compound  symmetry  functional  result
LiBaAlP2  C2/m, No. 12  r2SCAN  field gradient Vzz (Li) 0.037 ×10²¹ V/m²; field gradient's asymmetry (Li) 0.25; quadrupole coupling size (Li) 0.036 MHz; highest NQR line (Li) 0.018 MHz; field gradient Vzz (Ba) -6.94 ×10²¹ V/m²; field gradient's asymmetry (Ba) 0.77
YbNiGe2  Immm, No. 71  r2SCAN  field gradient Vzz (Ni) -3.36 ×10²¹ V/m²; field gradient's asymmetry (Ni) 0.33; quadrupole coupling size (Ni) 13.2 MHz; highest NQR line (Ni) 6.69 MHz
ZrCu2Ge2  I4/mmm  r2SCAN  field gradient Vzz (Zr) 2.53 ×10²¹ V/m²; field gradient's asymmetry (Zr) 0.00; quadrupole coupling size (Zr) 10.8 MHz; highest NQR line (Zr) 3.23 MHz; field gradient Vzz (Cu) 0.40 ×10²¹ V/m²; field gradient's asymmetry (Cu) 0.00
ScMg2Ru  Immm, No. 71  r2SCAN  field gradient Vzz (Sc) 4.65 ×10²¹ V/m²; field gradient's asymmetry (Sc) 0.79; quadrupole coupling size (Sc) 24.7 MHz; highest NQR line (Sc) 4.95 MHz; field gradient Vzz (Mg) 1.23 ×10²¹ V/m²; field gradient's asymmetry (Mg) 0.72
ZrNiBC  P4/nmm  r2SCAN  field gradient Vzz (Zr) -0.89 ×10²¹ V/m²; field gradient's asymmetry (Zr) 0.00; quadrupole coupling size (Zr) 3.80 MHz; highest NQR line (Zr) 1.14 MHz; field gradient Vzz (Ni) 2.86 ×10²¹ V/m²; field gradient's asymmetry (Ni) 0.00
FrNpTe2  P6_3/mmc, No. 194  r²SCAN+rVV10  field gradient Vzz (Fr) -26.3 ×10²¹ V/m²; field gradient's asymmetry (Fr) 0.04; field gradient Vzz (Te) 1.01 ×10²¹ V/m²; field gradient's asymmetry (Te) 0.86
Ba5RhPd  C2/c  r2SCAN  field gradient Vzz (Rh) -7.44 ×10²¹ V/m²; field gradient's asymmetry (Rh) 0.63; field gradient Vzz (Pd) -9.12 ×10²¹ V/m²; field gradient's asymmetry (Pd) 0.40; quadrupole coupling size (Pd) 146 MHz; highest NQR line (Pd) 42.4 MHz
Mg3AgAl3Ge2  P-62m, No. 189  r2SCAN  field gradient Vzz (Mg) -0.39 ×10²¹ V/m²; field gradient's asymmetry (Mg) 0.55; quadrupole coupling size (Mg) 1.88 MHz; highest NQR line (Mg) 0.535 MHz; field gradient Vzz (Al) 0.63 ×10²¹ V/m²; field gradient's asymmetry (Al) 0.83